Calculated properties

Calculations on the reaction [CH3S]* + Ru(tmm)(CO)3 → [CH3S]Ru(tmm)(CO)2* + CO (Ru(tmm)(CO)3 = tricarbonyl(trimethylenemethane)ruthenium) at a full inhibitor layer of methanethiol (bound by MeSH → CH3S* + ½ H2; 6.2 per nm²), less one molecule per cell, on clean TiN (100) facet (lateral cell area: 1.78 nm²) with r2SCAN+rVV10 (remark: an unconfirmed saddle) yield a Ru–S distance of the forming or breaking bond in the activated complex of 3.20 angstrom and a Ru–C distance of the forming or breaking bond in the activated complex of 2.71 angstrom.